First-principles data

rhombohedral Zn6HgTe7 (space group R3m)
functional: Stillinger-Weber (force field)
elastic stiffness constant C44: 16.82 GPa
VRH Poisson's ratio: 0.331
polycrystalline longitudinal elastic wave velocity v_l: 3.523 km s⁻¹
shear sound speed (polycrystalline): 1.770 km s⁻¹
Θ_D (elastic): 192.2 K

tetragonal Al3Ta4 (space group I4/mmm)
functional: r²SCAN
cell volume per atom: 17.3 Å3/atom

monoclinic C10H22Cl4Se2Sn (space group C2/c), at 2 GPa
functional: HSE06+D3
electron band mass: 3.27 m_e

trigonal Pt2VTe6 (space group P-3m1)
functional: rev-vdW-DF2
mean density of states in a window of roughly ±0.2 eV centred on E_F: 0.517 states/eV per atom
DOS spin polarization near E_F: 65.22 %
largest single-site spin moment (m_max): 1.790 Bohr magnetons

cubic NiIr7 (space group Fm-3m)
functional: GGA-PBEsol
elastic stiffness constant C44: 254.6 GPa
largest single-site spin moment (m_max): 0.866 Bohr magnetons
VRH Poisson's ratio: 0.258
polycrystalline longitudinal elastic wave velocity v_l: 5.517 km s⁻¹
shear sound speed (polycrystalline): 3.152 km s⁻¹
Θ_D (elastic): 435.1 K

rhombohedral B2Al5As4P3 (space group R3m)
functional: PET-OMat-S (machine-learned potential)
VRH shear modulus G: 45.45 GPa
modulus of elasticity (Hill average): 114.9 GPa
elastic stiffness constant C11: 137.5 GPa
elastic stiffness constant C12: 48.29 GPa
elastic stiffness constant C13: 44.92 GPa
elastic stiffness constant C33: 186.4 GPa

orthorhombic AlGaInN3 (space group Pmm2), Pmm2 order with 20% unlike pairs
functional: GW (G0W0 from r²SCAN)
computed VBM–CBM gap: 1.84 eV

Na2AuCoO4 (space group Pm), +2% biaxial strain in the (100) plane
functional: PBEsol+U
largest single-site spin moment (m_max): 1.673 Bohr magnetons